Computed values

gas-phase dissociative ionization e⁻ + Hf(NMe2)3(OAc) → Hf(NMe2)2(OAc)⁺ + NMe2 + 2 e⁻; PBE0-D3(BJ)//ωB97X-D3(BJ) (remark: not checked against measurements); 0 K thermochemical threshold energy 8.84 eV
gas-phase dissociative electron attachment e⁻ + Cr(CO)5(CNMe) → Cr(CO)5 + CNMe⁻ (as loosely held pieces), CNMe: methyl isocyanide; ωB97M-V//ωB97X-D3(BJ) (remark: not checked against measurements); 0 K thermochemical threshold energy 2.03 eV
gas-phase dissociative electron attachment e⁻ + BMe2(CH2SiMe3) → BMe(CH2SiMe3)⁻ + CH3; ωB97M-V//ωB97X-D3(BJ) (remark: not checked against measurements); 0 K thermochemical threshold energy 4.34 eV
the gas-phase dissociative electron attachment e⁻ + PMe2(OSiMe3) → PMe2⁻ + OSiMe3; CCSD(T)//ωB97X-D3(BJ) (remark: not checked against measurements); 0 K thermochemical threshold energy 3.74 eV
electron-impact ionization of the gaseous tetrahydrofuran adduct of Co(CO)₂(NO) yielding the THF cation, neutral Co(CO)₂(NO) and 2 electrons, thf: tetrahydrofuran; B2GP-PLYP-D3(BJ)//ωB97X-D3(BJ) (remark: not checked against measurements); 0 K thermochemical threshold energy 10.15 eV
gas-phase dissociative electron attachment e⁻ + NbO(OH)(OiPr)2 → NbO(OH)(OiPr) + OiPr⁻; PBE0-D3(BJ)//ωB97X-D3(BJ) (remark: not checked against measurements); 0 K thermochemical threshold energy 2.97 eV
electron-induced cleavage of a free Cr(CO)₅(NH₃) molecule into neutral Cr(CO)₄(NH₃), the CO⁺ fragment ion and 2 outgoing electrons; r2SCAN-D4//ωB97X-D3(BJ) (remark: not checked against measurements); 0 K thermochemical threshold energy 15.55 eV
gas-phase dissociative electron attachment e⁻ + Pd(NH2)(hfac) → Pd(NH2)⁻ + hfac, hfac: hexafluoroacetylacetonato; B2GP-PLYP-D3(BJ)//ωB97X-D3(BJ) (remark: not checked against measurements); 0 K thermochemical threshold energy 2.03 eV
gas-phase dissociative ionization e⁻ + Ti(NCO)(NMe2)3 → Ti(NMe2)3 + NCO⁺ + 2 e⁻; PBE0-D3(BJ)//ωB97X-D3(BJ) (remark: not checked against measurements); 0 K thermochemical threshold energy 16.62 eV
gas-phase dissociative ionization e⁻ + GeMe3(NMe2) → GeMe3 + NMe2⁺ (rearranged) + 2 e⁻; ωB97M-V//ωB97X-D3(BJ) (remark: not checked against measurements); 0 K thermochemical threshold energy 8.99 eV
gas-phase ion-pair formation e⁻ + SbMe2(OiPr) → SbMe2⁻ + OiPr⁺ (rearranged) + e⁻; CCSD(T)//ωB97X-D3(BJ) (remark: not checked against measurements); 0 K thermochemical threshold energy 7.91 eV
the gas-phase ion-pair formation e⁻ + TeCl(NMe2) → TeCl⁻ + NMe2⁺ (rearranged) + e⁻; ωB97M-V//ωB97X-D3(BJ) (remark: not checked against measurements); 0 K thermochemical threshold energy 5.38 eV
gas-phase ion-pair formation e⁻ + CoCp(CO)(NMe3) → CoCp(NMe3)⁻ (as loosely held pieces) + CO⁺ + e⁻; PBE0-D3(BJ)//ωB97X-D3(BJ) (remark: not checked against measurements; a ground state's spin is unsure); 0 K thermochemical threshold energy 15.75 eV
gas-phase dissociative ionization e⁻ + Ta(NtBu)Br → Ta(NtBu)⁺ + Br + 2 e⁻; CCSD(T)//ωB97X-D3(BJ) (remark: not checked against measurements; a ground state's spin is unsure); 0 K thermochemical threshold energy 10.73 eV
gas-phase dissociative electron attachment e⁻ + GaMe3(py) → GaMe2(py) + CH3⁻, py: pyridine; ωB97M-V//ωB97X-D3(BJ) (remark: not checked against measurements); 0 K thermochemical threshold energy 3.04 eV
gas-phase dissociative ionization e⁻ + FeCpEt(CO)2 → FeCpEt(CO)⁺ + CO + 2 e⁻; PBE0-D3(BJ)//ωB97X-D3(BJ) (remark: not checked against measurements); 0 K thermochemical threshold energy 8.04 eV